* wurtzite zinc oxide (space group No. 186), Cu(Zn)–S(O), charge-state-specific ground-state geometry: DD-r2SCAN (remark: not checked against measurements) donor level (0/1+) above Ev 0.90 eV, pressure coefficient of the energy separation from the VBM up to the (+1/0) level -6 meV/GPa, pressure coefficient of EC − ε(+1/0) 21 meV/GPa
* zinc-blende cadmium sulfide (space group No. 216), Bi(S) center: DD-RSH-CAM (remark: spin-orbit coupling matters here, and is left out; this method missed its lab check) transition level (1+/3+) above Ev 0.82 eV, transition level (1+/3+) below Ec 1.86 eV, donor level (0/1+) above Ev 1.32 eV, donor level (0/1+) below Ec 1.36 eV, acceptor level (1-/0) above Ev 1.89 eV, acceptor level (1-/0) below Ec 0.79 eV
* zinc-blende aluminum arsenide, Al(As) center, total magnetization (μB): 3 for q = +1, 2 for q = 0: r2SCAN (remark: this method missed its lab check) donor level (0/1+) above Ev 0.53 eV, donor level (0/1+) below Ec 1.28 eV
* zinc-blende silicon carbide, O(C)–v(Si), charge-state-specific ground-state geometry: HSE06 (remark: the spin is unsure; not checked against measurements) donor level (0/1+) above Ev 1.14 eV, pressure coefficient of the energy separation from the VBM up to the (+1/0) level -9 meV/GPa, pressure coefficient of EC − ε(+1/0) 7 meV/GPa
* cubic InAl3As4 (space group No. 215), Cu(In) center, atomically ordered alloy: r2SCAN with HSE06 band edges (remark: less sure for a partly filled d or f shell; a charge may not be stable; this method missed its lab check) donor level (0/1+) above Ev 0.07 eV, donor level (0/1+) below Ec 2.08 eV
* triclinic Ge4SeS3 (space group No. 2), Al(i) center, atomically ordered alloy: r2SCAN+rVV10 with HSE06 band edges (remark: a lower state may be missing; a charge may not be stable) triple donor level (2+/3+) above Ev 0.41 eV, triple donor level (2+/3+) below Ec 1.21 eV, double donor level (1+/2+) above Ev 0.48 eV, double donor level (1+/2+) below Ec 1.13 eV
* baddeleyite-type hafnium oxide, Si(Hf)–H(i), total magnetization (μB): 0 for q = +1, 1 for q = 0: DD-r2SCAN (remark: one charge is never the lowest (negative U)) donor level (0/1+) above Ev 4.95 eV, donor level (0/1+) below Ec 1.63 eV
* monoclinic BiSbTe3 (space group No. 10), Pd(Bi) center, atomically ordered alloy: HSE06 (remark: an unsure finite-size correction; spin-orbit coupling matters here, and is left out; less sure for a partly filled d or f shell; a charge may not be stable; this method missed its lab check) transition level (3-/1-) above Ev 0.40 eV, transition level (3-/1-) below Ec 0.23 eV
* GaAl7N8 (space group Cm), interstitial Li, an ordered alloy: r2SCAN with HSE06 band edges + a hydrogenic model with r2SCAN's band mass (remark: a lower state may be missing; the host's gap may be too narrow) donor level (0/1+) above Ev 5.17 eV, donor level (0/1+) below Ec 0.06 eV
* α-Al2O3 (space group R-3c), W on Al's site, net spin 2 μB at charge -1 and 1 μB at charge -2: r2SCAN (remark: one charge is never the lowest (negative U); one charge would lose its carrier to a band; a lower state was found; this method missed its lab check) double acceptor level (2-/1-) above Ev 7.21 eV, double acceptor level (2-/1-) below Ec -0.05 eV
* monoclinic zirconia, N(O)–Ti(Zr), charge-state-specific ground-state geometry: DD-r2SCAN (remark: not checked against measurements) triple donor level (2+/3+) above Ev 2.09 eV, pressure coefficient of the energy separation from the VBM up to the (+3/+2) level -8 meV/GPa, pressure coefficient of EC − ε(+3/+2) 10 meV/GPa
* Si2CN4 (space group Aea2), Nb on C's site: r2SCAN with HSE06 band edges (remark: less sure for a partly filled d or f shell; the host's gap may be too narrow; this method missed its lab check) double donor level (1+/2+) above Ev 0.60 eV, double donor level (1+/2+) below Ec 5.17 eV